First-principles data

- CdZnSi (space group P-6m2, hexagonal): PET-MAD-S 1.6 (machine-learned potential) G_VRH 7.46 GPa, Hill Young's modulus EH 21.51 GPa, c11 94.59 GPa, c12 80.70 GPa, c13 46.47 GPa, c33 59.77 GPa
- orthorhombic tridymite (silicon dioxide) (space group C222_1, orthorhombic), (100) biaxial strain, ε = -2.4%: PBEsol elastic strain energy 5.640 meV per atom, mean in-plane stress (negative in compression) -2.067 GPa
- KSn2PCl6 (space group P4/mmm, tetragonal): PET-OMAD-S (machine-learned potential) G_VRH 7.06 GPa, Hill Young's modulus EH 19.39 GPa, c11 62.31 GPa, c12 1.93 GPa, c13 10.95 GPa, c33 56.19 GPa
- HfTi3O8 (space group Immm, orthorhombic), (001) biaxial strain, ε = +3.6%: PET-MAD-S 1.6 (machine-learned potential) elastic strain energy 49.86 meV per atom, mean in-plane stress (negative in compression) 19.12 GPa
- CdGeO3 ilmenite (space group R-3): LAK (remark: doubtful: it includes the strain energy of another functional's geometry) formation enthalpy -1.73 eV atom⁻¹
- Hf2VN3 (space group P-3m1, trigonal), (11-20) biaxial strain, ε = +2.4%: PBE theoretical band-gap energy 0.00 eV
- LiTmV2O6 (space group C2/c, monoclinic): PBE+U formation enthalpy -2.85 eV atom⁻¹
- Ge2SiN4 (space group Cc, monoclinic): PET-MAD-S 1.6+D3(BJ) (machine-learned potential) volume 10.6 Å^3/atom